r2SCAN+rVV10 run on tetragonal copper chromium sulfide Cu2CrS4 (space group P-42m), 2D sheet, 3L finished: conduction band minimum below the vacuum level = 5.18 eV
MS-PBEl run on orthorhombic zirconium niobium silicide ZrNbSi (space group Pnma), (010)-oriented surface, 5.4 Å thick film (remark: doubtful: it includes the strain energy of another functional's geometry) finished: surface formation energy = 2.43 J/m^2
hybrid DFT (HSE06) run on tetragonal intermetallic CaZnGa3 (space group I4mm), (100)-oriented surface, 8.3 Å thick film finished: DOS within ~0.2 eV of E_F = 0.349 states/eV per atom
hybrid DFT (HSE06) run on triclinic Mg2AgAuIn2Te6 (space group P1) finished: mean nearest-neighbour (NN) distance of gold for a coordination number of 4 = 2.764 Å
DFT (r2SCAN) run on HfTa4C5 (space group I4/m), S substituting for C (next to 2 Hf and 4 Ta), 1 in 15 finished: DOS within ~0.4 eV of E_F = 0.311 states/eV per atom
DFT (r2SCAN) run on trigonal intermetallic Co2Ag (space group P-3m1), (10-10)-oriented surface, 4.5 Å thick film finished: calculated band gap E_g = 0.00 eV
PET-OMat-S (machine-learned potential) run on TaNiGa (space group I4mm) finished: shear modulus (VRH average) = 61.69 GPa, Young's modulus (Voigt–Reuss–Hill average) = 165.8 GPa, elastic stiffness coefficient c11 = 236.1 GPa, elastic stiffness coefficient c12 = 139.2 GPa, elastic stiffness coefficient c13 = 158.9 GPa, elastic stiffness coefficient c33 = 204.4 GPa
PET-OMAD-S (machine-learned potential) run on orthorhombic intermetallic Mg6Pd5Sn (space group Immm) (remark: doubtful: it relaxed to a cell whose proportions differ from the given one's by over 8%) finished: bulk modulus B = 89 GPa
PET-OMat-S (machine-learned potential) run on Co3NiCu3 (space group Imm2) finished: E_form = 0.05 eV atom⁻¹
PBEsol+SOC run on tetragonal cesium nickel chloride Cs2NiCl5 (space group I4mm), neutral V_Cl center (site 2 of 2), cell size N_atoms = 32 finished: net spin magnetisation per cell = 4.985 μB, highest spin magnetic moment among all atomic sites = 1.432 μB, magnitude of the largest atomic orbital magnetic moment = 0.176 μB
hybrid DFT (HSE06) run on rhombohedral intermetallic MgSc4PtCu2 (space group R-3m), (10-10)-oriented surface, 6.7 Å thick film finished: work function = 3.37 eV
DFT-PBEsol run on orthorhombic zirconium titanium platinum silicide ZrTi2Pt4Si4 (space group Imm2) finished: longitudinal wave velocity of the polycrystalline aggregate = 5.438 km/s, polycrystalline transverse sound velocity = 2.829 km/s, θ_D from the mean sound velocity = 378.9 K